First-principles data

compound; symmetry; theory; formation energy [eV atom⁻¹]; observed
Ag2MnF4; I4/mmm; r2SCAN+U; -1.86; -
triclinic MgNiO6H6; P1; r2SCAN+U+rVV10; -1.29; -
AlSb; P-3m1; DFT (PBE); -0.05; AlSb (F-43m): formation enthalpy -50.2 kJ/mol
monoclinic GdB3O6; C2/c; DFT (PBE); -2.72; -